Computed values

Within DFT (PBEsol), trigonal Ir3Si2 (P-3m1) is found to have a density of states within about 0.4 eV of the Fermi level of 0.203 states/eV per atom.
Within r2SCAN+rVV10, the (11-20) trigonal ZnVSrF6 surface (P312) (8.1 Å thick film) is found to have a net magnetic moment of 0.33 μB/atom.
The (100) surface of CrRh (Cmmm) (8.6 Å film) was studied in DFT (PBEsol), where its density of states within about 0.2 eV of the Fermi level equals 1.420 states/eV per atom.
Within EAM (force field), CoPt2Ni3 (P-3m1) is found to have an elastic constant C44 of 57.41 GPa, a Poisson's ratio (Hill average) of 0.355, a longitudinal speed of sound in a polycrystal of 4.355 km/s, a transverse speed of sound in a polycrystal of 2.066 km/s and an elastic Debye temperature of 300.5 K.
Within DFT (PBEsol), trigonal Ga2InAlO6 (P3_1) (remark: doubtful) is found to have a hole mass (harmonic mean over directions) of 5.493 m_e.
the (110) tetragonal ZnCuHf4 surface (P4/mmm) (8.9 Å thick film) was studied in DFT (r2SCAN), where its density of states within about 0.2 eV of the Fermi level equals 0.963 states/eV per atom.
Within DFT (r2SCAN), orthorhombic Al12CuCo (Cmmm) is found to have a theoretical band gap of 0.00 eV.
Within DFT (PBEsol), Gd_Cd in rock-salt CdSe (1 out of 16) is found to have a lattice constant a of 5.652 Å, a mean distance from the doped site to its 6 nearest neighbours of 2.863 Å and a change in volume per atom of 1.283 %.
Within hybrid DFT (HSE06), K2SrSnBr6 (R3) is found to have a theoretical widest gap near the Fermi level of 4.170 eV and a theoretical gap between filled and empty levels of 4.170 eV.
The (11-20) surface of KScSeTe (R3m) (6.1 Å film) was studied in AM05, where its ionization energy equals 3.97 eV.
In_Cd in tetragonal ZnCdMg2Te4 (I-42m) (1 out of 4) was studied in hybrid DFT (HSE06), where its theoretical gap between filled and empty levels equals 0.000 eV.
the (110) tetragonal Mn4CrNb5 surface (P4/mmm) (6.4 Å thick film) was studied in HSE12, where its work function equals 4.52 eV.